Computed values

When Na₃ClF₂ (P3̄m1) is calculated with PET-MAD-S 1.6 (machine-learned potential), the B0 is 41 GPa. We ran GFN1-xTB (tight binding) on the lead cadmium telluride Pb₃CdTe₄ (P4/mmm) and found that its B0 is 82 GPa. When Ag₂CdZn₃AlGaS₈ (P1) is calculated with GGA-PBEsol, the B0 is 73 GPa. When CdZn₄Al₂ intermetallic (C2/m) is calculated with GGA-PBEsol, the B0 is 76 GPa. We ran MACE-MPA-0 (machine-learned potential) on SrCa₂Zn₂ intermetallic (Cmmm) and found that its B0 is 25 GPa. When BaRhIrGa2 (I-4m2) is calculated with GGA-PBEsol, the B0 is 76 GPa. When HgZnSSe (R3m) is calculated with Stillinger-Weber (force field), the B0 is 71 GPa. When the calcium cadmium aluminum selenide CaCd₂Al₂Se₆ (P1) is calculated with GGA-PBEsol, the B0 is 30 GPa. When the titanium germanide Ti₃Ge (Pm3̄n) is calculated with SevenNet-l3i5 (machine-learned potential), the B0 is 135 GPa. We ran GGA-PBEsol on ZrHfZn intermetallic (I4mm) and found that its B0 is 112 GPa. When Mn₂Fe₂InGa₃ intermetallic (Fmmm) is calculated with SevenNet-l3i5 (machine-learned potential) (remark: not the ground state), the B0 is 91 GPa. We ran GGA-PBEsol on YAuZnIn (F-43m) and found that its B0 is 91 GPa. We ran SevenNet-0 (machine-learned potential) on the calcium copper selenide CaCu₂Se₂ (P3̄m1) and found that its B0 is 60 GPa. We ran DFT-LDA on Al₂SiTe (I4̄2d) and found that its B0 is 59 GPa. When Sc₂PS (P4/mmm) is calculated with GGA-PBEsol, the B0 is 108 GPa. When AgInSn intermetallic (Pmc2₁) is calculated with PET-OMat-S (machine-learned potential), the B0 is 53 GPa.